Computed values

r²SCAN gives Sr2Ru4Ge2AsP (Amm2, #38) (-2% biaxial strain parallel to (100)) a longest distance from Ge to its first shell of neighbours of 2.430 Å and a strain normal to the (100) plane of 0.845 %. r²SCAN predicts that CdCN2 (R-3m) has a mean lattice thermal conductivity at 300 K of 7.360 W/(m K), a lattice thermal conductivity along the c axis at 300 K of 9.232 W/(m K) and a mean lattice thermal conductivity at 300 K with a single isotope of each element of 7.428 W/(m K). rVV10 gives Re2S3Te (Pm) a density of states within about 0.2 eV of the Fermi level of 0.323 states/eV per atom, a shear modulus (Hill average) of 23.20 GPa, a Young's modulus (Hill average) of 60.45 GPa and a Poisson's ratio (Hill average) of 0.302. r²SCAN gives AgZn2InSe4 (I-42m, #121) (using the AgZn2InS4 cell parameters) a mean distance to the nearest neighbour of 2.390 Å and a mean distance from the Se site to its 4 nearest neighbours of 2.426 Å. r²SCAN predicts that Ge2SiC (Pmm2, #25) (+1.5% biaxial strain parallel to (001)) (remark: doubtful: the k-mesh, or the interpolation on it, may be too coarse) has an energy relative to the unstrained cell of 4.639 meV/atom and a mean in-plane stress, positive in tension of 3.036 GPa. r²SCAN gives NbAg3Au (Cm, #8) a mean distance from Au to its 12 nearest neighbours of 2.905 Å and a mean distance from Ag to its 12 nearest neighbours of 2.907 Å. SevenNet-0 (machine-learned potential) predicts that InAl3PSb3 (R3m, #160) (remark: without LO-TO splitting) has a highest zone-center phonon frequency of 403 cm⁻¹. GGA-PBEsol predicts that Na3MnH6 (R-3, #148) has a formation energy of -0.14 eV per atom.